{"compound": "the gas-phase dissociation InBr3(SMe2)⁺ (in loosely held pieces) → InBr2(SMe2) + Br⁺", "method": "ωB97M-V//ωB97X-D3(BJ)", "remark": "not checked against measurements; DFT may falsely share the charge between the ion's pieces", "D(0 K) [eV]": 6.01}
{"compound": "dissociative (e,2e) ionization of gas-phase FeBr(CO) to CO⁺ and neutral FeBr", "method": "PBE0-D3(BJ)//ωB97X-D3(BJ)", "remark": "not checked against measurements; a ground state's spin is unsure", "thermochemical onset at 0 K [eV]": 15.71}